Compound & Space group & Case & Functional & Remark & Result \\
\hline
FMnN & Pmn21 & at 8 GPa & DFT-PBEsol & doubtful: it relaxed to a cell whose proportions differ from the given one's by over 8% & N(E) within ~0.2 eV of EF 0.510 states/eV per atom; highest spin magnetic moment among all atomic sites 1.593 μ_B \\
AsGa4N2Sb & P3m1 & - & WC & - & N(E) within ~0.2 eV of EF 0.217 states/eV per atom \\
fcc Ir & Fm-3m & +1.5% biaxial strain in the (110) plane & optB88-vdW & - & N(E) within ~0.2 eV of EF 1.028 states/eV per atom; Fermi-surface average of vF 7.235 10⁵ m/s; ΔE vs. the undeformed cell 13.84 meV atom⁻¹; mean in-plane stress σ∥ (positive = tensile) 9.668 GPa \\
Ge2NiPd2Pt & P-4m2 & - & DFT-r2SCAN & - & N(E) within ~0.2 eV of EF 0.183 states/eV per atom \\
Ag2I6Mn & Fm-3m & - & DFT-PBEsol & - & N(E) within ~0.2 eV of EF 0.400 states/eV per atom; spin polarization near the Fermi level 8.39 %; highest spin magnetic moment among all atomic sites 3.105 μ_B \\
FeHf2Re3 & R-3m & on the lattice of Hf2Mn3Fe & DFT-r2SCAN & - & N(E) within ~0.2 eV of EF 0.640 states/eV per atom; spin polarization near the Fermi level -6.61 %; highest spin magnetic moment among all atomic sites 2.231 μ_B \\
RuCu4Al5 & C2/m & - & DFT (LDA) & - & N(E) within ~0.2 eV of EF 0.352 states/eV per atom \\
Ni5V & F-43m & - & SOGGA & - & N(E) within ~0.2 eV of EF 0.820 states/eV per atom \\
Cd2RuZn4 & I4/mmm & - & r2SCAN+rVV10 & - & N(E) within ~0.2 eV of EF 0.392 states/eV per atom \\
Co2Ru3 & I4/mmm & -2.4% uniaxial strain along [001] & DFT (LDA) & - & N(E) within ~0.2 eV of EF 1.292 states/eV per atom; spin polarization near the Fermi level -8.68 %; highest spin magnetic moment among all atomic sites 1.000 μ_B; spin-orbit-induced magnetic anisotropy energy (positive for an easy axis) -0.045 meV atom⁻¹; magnetocrystalline anisotropy energy per unit volume (positive values favor an easy axis) -0.617 MJ/m³; orbital moment m_orb of the most strongly magnetic element 0.042 μ_B \\
AuNb & P4/mmm & - & r2SCAN-L & - & N(E) within ~0.2 eV of EF 0.853 states/eV per atom; Fermi-surface average of vF 5.226 10⁵ m/s \\
LaCoIn6 & P4/mmm & - & rev-vdW-DF2 & - & N(E) within ~0.2 eV of EF 0.449 states/eV per atom \\
CoNi3Pt2 & Pmmm & at 4 GPa & TM & - & N(E) within ~0.2 eV of EF 1.137 states/eV per atom; spin polarization near the Fermi level -61.90 %; highest spin magnetic moment among all atomic sites 1.880 μ_B \\
La2Ni2SnSiN2 & P4mm & - & r2SCAN-L & - & N(E) within ~0.2 eV of EF 0.474 states/eV per atom \\
Ag2Al6CuNi & Amm2 & on the lattice of Ru2NiCuAl6 & DFT-r2SCAN & doubtful & N(E) within ~0.2 eV of EF 0.381 states/eV per atom \\
Al4Pt2TiW & Pmm2 & -1% biaxial strain in the (001) plane & DFT-HSE06 & - & N(E) within ~0.2 eV of EF 0.296 states/eV per atom \\
AuInNi & Imma & +1.6% uniaxial strain along [010], other dimensions held & DFT-PBEsol & - & N(E) within ~0.2 eV of EF 0.455 states/eV per atom; ΔE vs. the undeformed cell 1.694 meV atom⁻¹; σ_uniaxial (tensile > 0) 2.106 GPa \\
Ba2GeO6Sn & P4/mmm & - & optB86b-vdW & - & N(E) within ~0.2 eV of EF 0.137 states/eV per atom \\
Mo2N2SiW & P4mm & - & BEEF-vdW & - & N(E) within ~0.2 eV of EF 0.454 states/eV per atom \\
Au2CaGa2Sr & P-3m1 & -1% uniaxial strain along [0001] & OFR2 & doubtful: the k-mesh, or the interpolation on it, may be too coarse & N(E) within ~0.2 eV of EF 0.548 states/eV per atom \\
Au2In2Sb & P-3m1 & - & r2SCAN+D3(BJ) & doubtful & N(E) within ~0.2 eV of EF 0.359 states/eV per atom \\
B2 RuV & - & at 16 GPa & HISS & - & N(E) within ~0.2 eV of EF 1.062 states/eV per atom; Fermi-surface average of vF 4.499 10⁵ m/s \\
Co2NiRu & Cm & +1.5% shear strain between [100] and [010] & rSCAN & - & N(E) within ~0.2 eV of EF 1.045 states/eV per atom; Fermi-surface average of vF 2.815 10⁵ m/s; spin polarization near the Fermi level -35.08 %; highest spin magnetic moment among all atomic sites 1.918 μ_B \\
GaPd & Pm-3m & - & DFT-r2SCAN & - & N(E) within ~0.2 eV of EF 0.325 states/eV per atom; Fermi-surface average of vF 9.216 10⁵ m/s \\